| Formula | System | Method | Shortest bond from adsorbate O to surface Re [angstrom] |
|---|---|---|---|
| atomic O adsorbed on bare Re(0001) | coverage 0.95 per nm² | RPBE | 2.04 |